First-principles data

Conduction electrons in monoclinic copper gold indium oxide (CuAu2InO6) (space group C2/c) was studied in HSE06 with spin–orbit coupling, where its thermoelectric power (TEP) at 900 K with doping of 1e+18 per cubic centimetre equals -744 uV/K, its thermoelectric power (TEP) at 900 K with doping of 1e+19 per cubic centimetre equals -545 uV/K, its thermoelectric power (TEP) at 900 K with doping of 1e+20 per cubic centimetre equals -347 uV/K and its thermoelectric power (TEP) at 900 K with doping of 1e+21 per cubic centimetre equals -149 uV/K.